Al(EtCp) adsorbed on Al/Ir-terminated IrAl(110); r2SCAN+rVV10//rev-vdW-DF2 (remark: the same calculation in rev-vdW-DF2 missed its lab check); adsorbate binding energy (negative = attractive) -4.15 eV; energy of formation from Al(s), CH4(g) and H2(g) 4.90 eV
interstitial hydrogen near the interfaces of a HfO2/SiO2 bilayer dielectric on Si(001), 0.7 Å deep in the Si from interface 1, upper Si(001) surface facing SiO2, bonds to 2 Si at charge +1 vs. 1 Si at charge -1; DFT-HSE06 (remark: one site in one model); net spin magnetic moment in charge state +1 0.00 μB; shortest bond length of the H atom, to Si, charge state +1 1.623 Å; IAO atomic charge of H for the defect in charge state +1 -0.16 e